First-principles data

Formula  System  Method  Remark  Result
nitrogen vacancy (V_N) in the vicinity of the Al2O3/Al0.25Ga0.75N(0001) interface  1.5 Å from the Al2O3/Ga-face Al0.25Ga0.75N(0001) interface (interface 1), on the Al0.25Ga0.75N side  r²SCAN  one site in one model; a metastable level in HSE06; the defect moves or rebonds away from this site; includes a wider rearrangement of the stack; an unsure charge correction; the same calculation in HSE06 missed its lab check  transition level above valence band of Al0.25Ga0.75N (+2/+1) 1.12 eV
an N vacancy with added 2 F near the interface of Si3N4 on the polar faces of Al0.25Ga0.75N  1.4 Å into the Al0.25Ga0.75N from interface 1, the metal face, (0001), of Al0.25Ga0.75N against Si3N4  TASK  one site in one model; a metastable level in HSE06; the same calculation in HSE06 missed its lab check  transition level above valence band of Al0.25Ga0.75N (+1/0) 3.34 eV; transition level above valence band of Al0.25Ga0.75N (0/-1) 2.47 eV
vacant Al site near the interface of SiO2 on both polar faces of Al0.25Ga0.75N  IF 1, metal-face (0001) Al0.25Ga0.75N against SiO2, depth 3.1 Å in Al0.25Ga0.75N, NN: 4 N  r²SCAN  one site in one model; one charge is only metastable; the defect moves or rebonds away from this site; not converged with the cell's size; an unsure charge correction; the same calculation in HSE06 missed its lab check  transition level above valence band of Al0.25Ga0.75N (+4/+3) -0.35 eV